Computed values

Cu adatom on Al(111) | transition-state theory on PBEsol with r²SCAN+rVV10's prefactor (remark: the same calculation in r2SCAN+rVV10 missed its lab check on barriers; the prefactor is assumed, and may be tenfold off) | rate per path of exchange with a surface atom (25 °C) 30000 s⁻¹ | rate per path of exchange with a surface atom (100 °C) 1.2e+06 s⁻¹ | rate per path of exchange with a surface atom (250 °C) 7.7e+07 s⁻¹ | rate per path of exchange with a surface atom (400 °C) 7.8e+08 s⁻¹